Calculations on HF/hydroxylated β-Ga2O3(010) (HF coverage 5.8 nm⁻², initial terminal OH 5.8 nm⁻², initial bridging OH 5.8 nm⁻²) (1.37 nm² surface cell) with r2SCAN+rVV10 (remark: from a provisional projection; the starting surface has a lower form) yield a bond-averaged F-Ga ICOHP for added F atoms with Ga coordination number 1 of -5.06 eV and a mean F-Ga bond order (ICOBI) for added F bonded to 1 Ga of 0.42. Calculations on GaN(10-10) with one fluorine (F) on each top Ga and one H on each top N, in which 2.0 N per nm² are replaced by 3 F each (0.99 nm² surface cell) with r2SCAN+rVV10 (remark: a rebuilt layer, which a real surface needn't reach; from a provisional projection) yield a bond-averaged F-Ga ICOHP for added F atoms with Ga coordination number 2 of -4.28 eV and a mean F-Ga bond order (ICOBI) for added F bonded to 2 Ga of 0.37.